DFT results

Compound & Space group & Case & Method & Result \\
\hline
VSi2 & P6222 & randomly placed Si atoms on V sites, 5.8 per 100 lattice sites, or 17% of the V sites & GGA-PBEsol & shortest V–V distance 3.02 Å; minimum interatomic distance r$_{min}$ for V-Si pairs 2.39 Å; shortest Si–Si distance 2.32 Å \\
intermetallic Al$_3$V & #139 & randomly distributed substitutional Al on V sites, D022 structure, 6.2 per 100 lattice sites, or 25% of the V sites & GGA-PBEsol & shortest V–V distance 3.66 Å; minimum interatomic distance r$_{min}$ for V-Al pairs 2.61 Å; shortest Al–Al distance 2.63 Å \\